DFT results

Calculations on Ni2 Pd2 Pt1 Zr1 (space group Imm2, #44) with SevenNet-l3i5 (machine-learned potential) yield a volume of 15.0 Å^3/atom. With DFT-LDA, we obtain for a C_N center (site 3 of 7) in N7 Sc4 Y3 (space group Imm2, #44) (on 1 of 14 sublattice sites) (remark: doubtful: it includes the strain energy of another functional's geometry) a ΔE_sub of 4.42 eV. Calculations on Mg1 Ru2 Ta1 (space group Fm3̄m, #225) with TASK yield a mean density of states in a window of roughly ±0.4 eV centred on E_F of 0.649 states/eV per atom. Calculations on a (112̄0)-oriented surface of Cu2 La1 Si2 Y1 (space group P3̄m1, #164) (film thickness 6.2 Å) with HSE12s+SOC (remark: doubtful: it includes the strain energy of another functional's geometry) yield a surface formation energy of 1.55 J/m².